Simulation summary

r2SCAN+D3(BJ) run on Ti3S4SeTe (P3m1), cell parameters taken from Hf3S4SeTe finished: average nearest-neighbour interatomic distance = 2.534 Å, ⟨d⟩ from the Ti site to its 6 NNs = 2.550 Å
PBEsol run on indium antimonide (R3m), cell parameters taken from BiSb finished: average nearest-neighbour interatomic distance = 3.185 Å, ⟨d⟩ from the In site to its 3 NNs = 3.185 Å
r²SCAN run on PbInZn4Si2As8 (Amm2), uniaxial strain ∥ [010]: +2%, transverse dimensions constant finished: average nearest-neighbour interatomic distance = 2.438 Å, min. In–1NN distance = 2.646 Å, distance from In to its farthest first-shell neighbor = 2.664 Å
r²SCAN run on Cu3ZrS4 (P-43m), cell parameters taken from ZrAg3S4 finished: average nearest-neighbour interatomic distance = 2.459 Å, ⟨d⟩ from the Cu site to its 4 NNs = 2.568 Å
r²SCAN run on zirconium titanate (P2_1), [010], [001] shear strain component = +2.25% finished: average nearest-neighbour interatomic distance = 1.966 Å, min. Ti–1NN distance = 1.833 Å, distance from Ti to its farthest first-shell neighbor = 2.296 Å
r²SCAN run on Al2Ru3Si (Cmmm), (100) biaxial strain, ε_∥ = +4.5%, ε_⊥ = 0 finished: average nearest-neighbour interatomic distance = 2.593 Å, min. Si–1NN distance = 2.583 Å, distance from Si to its farthest first-shell neighbor = 2.600 Å
r²SCAN run on CuPd5Cd2 (I4/mmm), on the lattice of AgPd5Cd2 finished: average nearest-neighbour interatomic distance = 2.803 Å, ⟨d⟩ from the Cu site to its 12 NNs = 2.851 Å
r2SCAN+D3(BJ) run on CaS2C2O6F6 (R-3), +2.4% biaxial strain in the (0001) plane finished: average nearest-neighbour interatomic distance = 1.449 Å, min. F–1NN distance = 1.341 Å, distance from F to its farthest first-shell neighbor = 1.341 Å, ε_zz (z normal to the (0001) plane) = -1.358 %
HSE06+D3 run on C10H12N2O8S2 (P-1), (001) biaxial strain, ε_∥ = +2%, ε_⊥ = 0 finished: average nearest-neighbour interatomic distance = 1.180 Å, min. H–1NN distance = 1.039 Å, distance from H to its farthest first-shell neighbor = 1.082 Å
PBEsol run on TiSSe, free-standing 2D crystal, in-plane uniaxial ε = +1%, ⊥ shortest lattice translation finished: average nearest-neighbour interatomic distance = 2.443 Å, separation of the outermost nuclei along the surface normal = 2.959 Å, min. S–1NN distance = 2.389 Å, distance from S to its farthest first-shell neighbor = 2.393 Å, resulting in-plane strain in the transverse direction = -0.228 %
r²SCAN run on K4Cd4As2BiSb (I4mm), on the lattice of K4Mg4As2BiSb finished: average nearest-neighbour interatomic distance = 3.081 Å, ⟨d⟩ from the Cd site to its 4 NNs = 2.904 Å
rVV10 run on iron(II,III) sulfide (R-3m), cell parameters taken from Bi3S4 finished: average nearest-neighbour interatomic distance = 2.346 Å, mean first-shell distance at the Fe site = 2.497 Å
r2SCAN+D3(BJ) run on Ta3SBr7 (Cm), uniaxial strain ∥ [010]: +3%, transverse dimensions constant finished: average nearest-neighbour interatomic distance = 2.560 Å, min. Ta–1NN distance = 2.393 Å, distance from Ta to its farthest first-shell neighbor = 2.890 Å
r²SCAN run on Zr5NbC5 (C2/m), +1.5% uniaxial strain along [001], other dimensions held finished: average nearest-neighbour interatomic distance = 2.288 Å, min. C–1NN distance = 2.256 Å, distance from C to its farthest first-shell neighbor = 2.391 Å
r²SCAN run on SnIn5Ru6 (Cmmm), (001) biaxial strain, ε_∥ = +2%, ε_⊥ = 0 finished: average nearest-neighbour interatomic distance = 2.789 Å, min. Sn–1NN distance = 2.772 Å, distance from Sn to its farthest first-shell neighbor = 2.783 Å
r²SCAN run on SnInSc4C2 (P-6m2), cell parameters taken from Ti4InSnC2 finished: average nearest-neighbour interatomic distance = 2.358 Å, ⟨d⟩ from the Sc site to its 3 NNs = 2.174 Å